Crystal & Case & Method & Remark & Result \\
\hline
As2Se3 in non-crystalline form & one CO2 molecule, static, min.-energy site, 1 cell, d(center–nearest atom) = 2.54 Å in pristine glass, min. contact d(O···As) = 2.93 Å & r²SCAN+rVV10 & a learned potential made the glass & harmonic vibrational frequency of the guest's 7th highest mode with the glass atoms frozen 100 cm-1; harmonic vibrational frequency of the guest's 8th highest mode with the glass atoms frozen 90 cm-1; harmonic vibrational frequency of the guest's 9th highest mode with the glass atoms frozen 70 cm-1 \\
amorphous ZrSiO4 & one triplet O2 molecule, at one cell's lowest site, centred 2.52 Å from the nearest atom of the undisturbed glass, closest contact O to O 2.63 Å, at rest & r²SCAN+rVV10 & a learned potential made the glass; bonds of the glass change; the search can miss sites where the gas takes an electron or reacts & rigid-host harmonic ω_max of the guest 1600 cm-1; harmonic vibrational frequency of the guest's 2nd highest mode with the glass atoms frozen 220 cm-1; ω_harm of the guest (3rd highest mode, fixed host) 200 cm-1; harmonic vibrational frequency of the guest's 4th highest mode with the glass atoms frozen 130 cm-1; harmonic vibrational frequency of the guest's 5th highest mode with the glass atoms frozen 90 cm-1; harmonic vibrational frequency of the guest's 6th highest mode with the glass atoms frozen 70 cm-1 \\
amorphous GeS2 & one NH3 molecule, at one cell's lowest site, centred 2.81 Å from the nearest atom of the undisturbed glass, closest contact N to Ge 2.00 Å, at rest & r²SCAN+rVV10 & a learned potential made the glass; bonds of the glass change & harmonic vibrational frequency of the guest's 7th highest mode with the glass atoms frozen 800 cm-1; harmonic vibrational frequency of the guest's 8th highest mode with the glass atoms frozen 720 cm-1; harmonic vibrational frequency of the guest's 9th highest mode with the glass atoms frozen 440 cm-1; harmonic vibrational frequency of the guest's 10th highest mode with the glass atoms frozen 290 cm-1; harmonic vibrational frequency of the guest's 11th highest mode with the glass atoms frozen 180 cm-1; harmonic vibrational frequency of the guest's 12th highest mode with the glass atoms frozen 160 cm-1 \\
MgSiO3 in non-crystalline form & one triplet O2 molecule, static, min.-energy site, 1 cell, d(center–nearest atom) = 2.6 Å in pristine glass, min. contact d(O···Mg) = 2.31 Å & r²SCAN+rVV10 & a learned potential made the glass; bonds of the glass change; the search can miss sites where the gas takes an electron or reacts & rigid-host harmonic ω_max of the guest 1570 cm-1; harmonic vibrational frequency of the guest's 2nd highest mode with the glass atoms frozen 230 cm-1; ω_harm of the guest (3rd highest mode, fixed host) 210 cm-1; harmonic vibrational frequency of the guest's 4th highest mode with the glass atoms frozen 180 cm-1; harmonic vibrational frequency of the guest's 5th highest mode with the glass atoms frozen 170 cm-1; harmonic vibrational frequency of the guest's 6th highest mode with the glass atoms frozen 120 cm-1 \\
TiSi2O6 in non-crystalline form & one Xe atom, at one cell's bottleneck, in a ring of 2 Ti, 5 Si and 7 O atoms, centred 1.53 Å from the nearest atom of the undisturbed glass, closest contact Xe to Ti 2.74 Å, at the transition state & r²SCAN+rVV10 & a learned potential made the glass; bonds of the glass change & rigid-host harmonic ω_max of the guest 170 cm-1; harmonic vibrational frequency of the guest's 2nd highest mode with the glass atoms frozen 120 cm-1 \\
Y2Si2O7 in non-crystalline form & one N2 molecule, at one cell's bottleneck, in a ring of 2 Y, 3 Si and 5 O atoms, centred 1.71 Å from the nearest atom of the undisturbed glass, closest contact N to O 2.18 Å, at the transition state & r²SCAN+rVV10 & a learned potential made the glass & rigid-host harmonic ω_max of the guest 2470 cm-1; harmonic vibrational frequency of the guest's 2nd highest mode with the glass atoms frozen 430 cm-1; ω_harm of the guest (3rd highest mode, fixed host) 350 cm-1; harmonic vibrational frequency of the guest's 4th highest mode with the glass atoms frozen 290 cm-1; harmonic vibrational frequency of the guest's 5th highest mode with the glass atoms frozen 210 cm-1 \\
borosilicate glass with four B to 15 Si (modelled as Si30B8O72) & one NH3 molecule, at one cell's bottleneck, in a ring of 7 Si, 1 B and 8 O atoms, centred 2.19 Å from the nearest atom of the undisturbed glass, closest contact H to O 2.04 Å, at the transition state & r²SCAN+rVV10 & the glass is a bond-switching model; a lower path may be missing & rigid-host harmonic ω_max of the guest 3690 cm-1; harmonic vibrational frequency of the guest's 2nd highest mode with the glass atoms frozen 3580 cm-1; ω_harm of the guest (3rd highest mode, fixed host) 3490 cm-1; harmonic vibrational frequency of the guest's 4th highest mode with the glass atoms frozen 1640 cm-1; harmonic vibrational frequency of the guest's 5th highest mode with the glass atoms frozen 1620 cm-1; harmonic vibrational frequency of the guest's 6th highest mode with the glass atoms frozen 1220 cm-1 \\
amorphous silicon nitride with excess silicon and 13 at.% incorporated H (SiN:H, simulated as Si52N56H16) & one He atom, at one cell's bottleneck, in a ring of 6 Si and 4 N atoms, centred 1.85 Å from the nearest atom of the undisturbed glass, closest contact He to N 2.12 Å, at the transition state & r²SCAN+rVV10 & the glass is a bond-switching model & rigid-host harmonic ω_max of the guest 770 cm-1; harmonic vibrational frequency of the guest's 2nd highest mode with the glass atoms frozen 310 cm-1 \\
GeO2 in non-crystalline form & one H2O molecule, at one cell's bottleneck, in a ring of 9 Ge and 9 O atoms, centred 2.26 Å from the nearest atom of the undisturbed glass, closest contact H to O 1.86 Å, at the transition state & r²SCAN+rVV10 & a learned potential made the glass; a lower path may be missing & harmonic vibrational frequency of the guest's 7th highest mode with the glass atoms frozen 260 cm-1; harmonic vibrational frequency of the guest's 8th highest mode with the glass atoms frozen 220 cm-1 \\
La2Si2O7 in non-crystalline form & one H2O molecule, transition state at a single cell's bottleneck: centre to nearest atom of the empty glass 1.57 Å, shortest guest–glass separation H···O 1.39 Å & r²SCAN+rVV10 & a learned potential made the glass; bonds of the glass change; for the intact gas, which may also react with the glass; what the saddle joins is unconfirmed; the barrier is only a lower bound for its path; a lower path may be missing & rigid-host harmonic ω_max of the guest 2980 cm-1; harmonic vibrational frequency of the guest's 2nd highest mode with the glass atoms frozen 2250 cm-1; ω_harm of the guest (3rd highest mode, fixed host) 1600 cm-1; harmonic vibrational frequency of the guest's 4th highest mode with the glass atoms frozen 1330 cm-1; harmonic vibrational frequency of the guest's 5th highest mode with the glass atoms frozen 1060 cm-1; harmonic vibrational frequency of the guest's 6th highest mode with the glass atoms frozen 800 cm-1 \\